DFT results

## PtSnSe (space group Pca21), (010) surface, ending in Se over Pt, from the bulk band edges
DFT-r2SCAN results
EA: 5.18 eV

## cubic ZnTe, Al-N pair (Al_Zn–N_Te)
DFT-HSE06 results
total spin moment for q = 0: 0 Bohr magnetons